Computed values

Crystal  Symmetry  Case  Functional  Remark  Result
ZnInGaO4  R3m  B incorporated on the In sublattice (B_In), ordered approximant, uncharged defect, boron relaxed out of the substitutional site, much like a close vacancy–interstitial pair  HSE  its small supercell probably lowers the symmetry  on-site IFC of B (softest axis) 16.6 eV/Å²; on-site force constant of B along the intermediate principal axis 38.0 eV/Å²; largest eigenvalue of the on-site force-constant matrix of B 38.1 eV/Å²
4H-SiC  -  B interstitial (B_i), 4H, q = +3  HSE  from a small supercell, whose images affect the defect strongly  on-site IFC of B (softest axis) 12.2 eV/Å²; on-site force constant of B along the intermediate principal axis 12.2 eV/Å²; largest eigenvalue of the on-site force-constant matrix of B 13.1 eV/Å²
ZB GaAs  -  B incorporated on the Ga sublattice (B_Ga), neutral charge state  GGA-PBEsol  -  direction-independent on-site spring constant k of boron 9.7 eV/Å²
cubic diamond (C)  -  substitutional B (B_C), charge state -1  HSE  -  direction-independent on-site spring constant k of boron 43.6 eV/Å²
zinc-blende AlAs  -  B interstitial (B_i), charge state +1  r²SCAN  -  on-site IFC of B (softest axis) 2.4 eV/Å²; on-site force constant of B along the intermediate principal axis 2.4 eV/Å²; largest eigenvalue of the on-site force-constant matrix of B 36.3 eV/Å²